Within r2SCAN+rVV10, a Cl atom (bonded to 3 Ir of the surface) of reacted SiCl2 (split into ClSi (on Ir) and Cl (on Ir)) on bare Ir(111) slab (adsorption density 0.98 nm⁻²) (remark: other products may be lower) is found to have a smallest r(Cl–Ir) to a substrate atom of 2.46 Å, a maximum Cl–Ir bond distance to the substrate of 2.50 Å and a z − z(top heavy atom of the adsorbate-free surface) of 1.9 Å.